Simulation summary

Q: What does DFT-PBEsol give for indium as a solute on the (111) face of Cu (copper) (space group Fm-3m, cubic) (unreconstructed, with the A step (close-packed, with a square microfacet), on the vicinal (557) surface with terraces 12.4 Å wide, one In per 7.6 Å of step, with In as an adatom on the terrace, in an hcp hollow)?
A: The Δz above the unrelaxed top layer of the terrace is 2.19 Å and the shortest indium-copper distance is 2.67 Å.

Task: estimate the DFT-PBEsol result for atomic F_ads on the (110) face of Mo (molybdenum) (space group Im-3m, cubic) (unreconstructed, with the step along [1-11], on the vicinal (5 4 -1) surface with terraces 11.5 Å wide, one F per 8.1 Å of step, with F in the terrace's middle, bonded to 3 Mo of the terrace).
Answer: Δz above the unrelaxed top layer of the terrace 1.41 Å and shortest fluorine-molybdenum distance 2.12 Å

Task: estimate the DFT-PBEsol result for indium as a solute on the (0001) face of Ru (elemental ruthenium) (space group P63/mmc, hexagonal) (unreconstructed, with the A step (close-packed, with a square microfacet), on the vicinal (01-19) surface with terraces 10.5 Å wide on average, between A and B steps in turn, one In per 8.1 Å of step, with In as an adatom on the terrace, in an fcc hollow).
Answer: Δz above the unrelaxed top layer of the terrace 2.22 Å and shortest indium-ruthenium distance 2.77 Å

Task: estimate the DFT-PBEsol result for the solute Ni on the (111) surface of Rh (space group Fm-3m) (unreconstructed, with the B step (close-packed, with a triangular microfacet), on the vicinal (332) surface with terraces 12.3 Å wide, one Ni per 8.0 Å of step, with Ni as an adatom on the terrace, in an fcc hollow).
Answer: Δz above the unrelaxed top layer of the terrace 1.72 Å and shortest nickel-rhodium distance 2.37 Å